- isolated neutral Fe–Pb atom pair, lowest electronic state found, classical scattering by the repulsive part of the potential, by centre-of-mass energy: scalar-relativistic CCSD(T) (remark: not checked against measurements; less sure, as one determinant describes the pair poorly) momentum-transfer cross section at 100 eV 4.84 Å², momentum-transfer cross section at 300 eV 3.03 Å²
- isolated neutral Fe–La atom pair, lowest electronic state found, classical scattering by the repulsive part of the potential, by centre-of-mass energy: scalar-relativistic PBE0 (remark: not checked against measurements) momentum-transfer cross section at 100 eV 3.96 Å², momentum-transfer cross section at 300 eV 2.64 Å², momentum-transfer cross section at 1000 eV 1.51 Å², momentum-transfer cross section at 3000 eV 0.804 Å²